First-principles data

## Zn2SSe (P3m1), +1.5% biaxial strain in the (0001) plane
PBEsol results
atomic volume: 21.2 Å3/atom